Simulation summary

Q: What does r2SCAN meta-GGA give for a tetragonal Zr₂Ta₂Rh(110) slab in I4/mmm, #139 (7.0 Å thick film)?
A: The density of states within about 0.2 eV of the Fermi level is 1.040 states/eV per atom.

Q: What does HSE06 hybrid DFT give for an orthorhombic Sc₃NiCu₂(010) slab in Cmmm, #65 (13.4 Å thick film)?
A: The density of states within about 0.2 eV of the Fermi level is 0.613 states/eV per atom.

Task: estimate the PBEsol+D3(BJ) result for a monoclinic AuSn₃Sb(001) slab in P2₁/c, #14 (17.8 Å thick film) (remark: doubtful).
Answer: density of states within about 0.2 eV of the Fermi level 0.448 states/eV per atom

Task: estimate the HISS result for tetragonal ScTi₂Ga₄ in I4/mmm, #139.
Answer: density of states within about 0.2 eV of the Fermi level 0.430 states/eV per atom

Q: What does r2SCAN meta-GGA give for a rhombohedral MgFe₆Ge₄(10-11) slab in R-3m, #166 (8.4 Å thick film)?
A: The density of states within about 0.2 eV of the Fermi level is 0.514 states/eV per atom, the spin polarisation near the Fermi level is -9.66 % and the largest spin moment on one atom is 2.951 μB.

Q: What does HISS give for the (100) surface of Sc2Ti2Sn2O in I4/mmm (8.2 Å film)?
A: The density of states within about 0.2 eV of the Fermi level is 0.636 states/eV per atom.

Q: What does vdW-DF3-opt1 give for the (11-20) surface of Hf4SbAs2P in P-6m2 (9.4 Å film)?
A: The density of states within about 0.2 eV of the Fermi level is 0.564 states/eV per atom.

Q: What does DFT (PBEsol) give for the (100) surface of Sc5AsTe5 in C2/m (12.0 Å film)?
A: The density of states within about 0.2 eV of the Fermi level is 0.578 states/eV per atom.

Task: estimate the rVV10 result for an atomically thin sheet of monoclinic IrSnS₄ in C2/m, #12 (thickness 1 layer).
Answer: density of states within about 0.2 eV of the Fermi level 0.937 states/eV per atom

Task: estimate the TM result for the (0001) surface of HfPd3 in R-3m (18.3 Å film).
Answer: density of states within about 0.2 eV of the Fermi level 0.153 states/eV per atom

Task: estimate the BEEF-vdW result for a tetragonal RbK₂PtO₄(100) slab in I-4m2, #119 (15.8 Å thick film).
Answer: density of states within about 0.2 eV of the Fermi level 1.544 states/eV per atom

Q: What does r2SCAN meta-GGA give for a (010) film of La5RuSn2 (about 12 Å thick (on the ordered crystal's own axes))?
A: The density of states within about 0.2 eV of the Fermi level is 0.896 states/eV per atom.